InGaZnO₄ (amorphous, low density, 5.53 g/cm³), O atom (bonded to 3 In and 1 Zn; 2.56 Å from the defect) at an O vacancy holding one H (charge +1; as H on metal; the missing O was bonded to 1 In and 2 Zn; nearest metals Zn at 1.5 Å, Zn at 1.6 Å, In at 2.5 Å, Ga at 2.9 Å and Zn at 3.4 Å) by DFT-r2SCAN (remark: such values missed their lab check; a learned potential made the glass; the sign means little, as η is near 1) => quadrupole coupling C_Q of ¹⁷O -2.24 MHz, field-gradient asymmetry η 0.93